* Fe4CoSb4 (space group No. 87): SevenNet-l3i5 (machine-learned potential) volume 17.9 Å³ per atom
* MnAl (space group Pm-3m), Mg substituting for Mn, 1 in 16: r²SCAN a-axis lattice constant 3.043 Å, ⟨dNN⟩ (dopant site, 8-fold coordination) 2.722 Å, change in average atomic volume 1.213 %
* Bi5SbS3Te6, isolated sheet: HSE03 (remark: doubtful) ionization energy 5.46 eV
* CoI2O6 (space group P21), (100) surface, 10.8 Å film: r2SCAN+rVV10 EA 3.90 eV
* ScGaO3 (space group No. 146), substitutional Ti impurity at the Sc site (TiSc) (site 1 of 2), site fraction 1/8: DD-RSH-CAM calculated energy gap between occupied and unoccupied states 4.507 eV, net spin magnetization integrated over the cell 1 μB, maximum site-projected spin moment 0.747 μB
* Sc3Si5 (space group No. 157), neutral missing Si atom (VSi) (6-fold site), supercell size: 24 atoms: r²SCAN density of electronic states g(E) within roughly 0.4 eV on either side of the Fermi level 0.335 states/eV per atom
* Hg2ZnS3 (space group Cmc21), (100) surface, 18.1 Å film: HISS calculated smallest direct gap 2.104 eV
* Zn4Hg4SeSTe6 (space group No. 8): PBEsol volume 29.4 Å³ per atom
* MgZnGa4Se6Te2 (space group C2): vdW-DF-cx calculated E_gap 0.90 eV
* MnNiS4 (space group No. 74): LDA (remark: not the ground state) density of electronic states g(E) within roughly 0.4 eV on either side of the Fermi level 0.489 states/eV per atom, spin polarization P close to the Fermi level -16.39 %, maximum site-projected spin moment 2.557 μB
* SrGeF6 (space group Fm-3m): PET-MAD-S 1.6 (machine-learned potential) isotropic shear modulus μ (Hill approximation) 18.83 GPa, E_VRH 50.75 GPa, elastic stiffness constant C11 146.7 GPa, elastic stiffness constant C12 9.68 GPa, elastic stiffness constant C44 4.68 GPa, VRH Poisson's ratio 0.347
* Ti4W4C5 (space group No. 160), substitutional Zr impurity at the Ti site (ZrTi) (3-fold site), site fraction 1/8: PBEsol energy of substitution 0.31 eV
* Zr2Ta2Se7S (space group No. 164), middle pair: PET-OMAD-S (machine-learned potential) (remark: doubtful: it includes the strain energy of another functional's geometry) pair interaction energy (negative = attractive) 0.016 eV
* Ta2Nb4C3 (space group No. 8): PBEsol density of electronic states g(E) within roughly 0.4 eV on either side of the Fermi level 0.462 states/eV per atom
* (001)-oriented Fe2Ir surface (space group No. 63), 8.0-Å-thick slab: PBEsol (remark: not the ground state; doubtful) net magnetic moment μ 0.78 μB/atom
* (100)-oriented MnPdNiGa surface (space group No. 119), 3.8-Å-thick slab: r²SCAN net magnetic moment μ 1.15 μB/atom